First-principles data

Task: estimate the HSE06 result for N on O's site next to a vacancy of Y in cubic Y2O3 (space group Ia-3) (charge +1, spin 1/2, on the Y site with 6 O at a mean 2.28 Å, about C1 symmetry, nucleus: Y with 6 O at 2.22 to 2.44 Å and 1 N at 2.94 Å, 2.94 Å from the atom with the most spin) (remark: the isotropic part lacks core polarization).
Answer: ⁸⁹Y hyperfine A-tensor eigenvalue of smallest magnitude 0.95 MHz, ⁸⁹Y principal hyperfine coupling constant (intermediate in magnitude) 1.74 MHz and largest-magnitude principal value of the ⁸⁹Y hyperfine tensor 2.10 MHz